{"compound": "6R-PbI2", "system": "carriers: electrons", "method": "a model fitted to full electron-phonon transport (PBEsol, on bands fitted to HSE06's, with spin-orbit coupling)", "optimal orientation-averaged n-type S²σ from a model fitted to full e-ph matrix elements [μW/(cm K²)]": 3.1}